Q: What does BEEF-vdW on rev-vdW-DF2 geometries give for an ordered monolayer of the thiol C11H25NS (R-SH → RS* + H*, R = 11-aminoundecyl, H* on a surface anion) on adsorbate-free wurtzite-structure ZnO(10-10) (4.47 molecules per nm², 3 per cell) (remark: not checked against measurements)?
A: The reaction energy per molecule (from the uncoated surface and the gas, negative if favourable) is -2.26 eV.

Task: estimate the optB88-vdW on rev-vdW-DF2 geometries result for an ordered monolayer of the carboxylic acid C12H24O2 (R-COOH → RCOO* + H*, R = undecyl, H* on a surface anion) on bare monoclinic ZrO2(-111) (4.51 molecules per nm², 2 per cell) (remark: not checked against measurements).
Answer: reaction energy per molecule (from the uncoated surface and the gas, negative if favourable) -3.23 eV